## MgH4S2I2 in Cmm2
r²SCAN results
bandgap (r2SCAN, SOC not included): 4.27 eV

## cubic RhAsSe in P213
r²SCAN results
bandgap (r2SCAN, SOC not included): 1.08 eV

## Sr2ZnBiSb in Cmc21
r²SCAN results
bandgap (r2SCAN, SOC not included): 0.60 eV

## NaPbYBr6 in P-31c
r²SCAN results
bandgap (r2SCAN, SOC not included): 3.67 eV

## orthorhombic RaAg2SiS4 in I222
r²SCAN results
bandgap (r2SCAN, SOC not included): 1.44 eV

## monoclinic C18H14FNO4 in P21
r²SCAN results
bandgap (r2SCAN, SOC not included): 3.12 eV

## monoclinic C5H5BBrNO2 in P21/c
r²SCAN results
bandgap (r2SCAN, SOC not included): 3.74 eV

## monoclinic ZnC4N2S4O8F12 in P21/c
r²SCAN results
bandgap (r2SCAN, SOC not included): 6.43 eV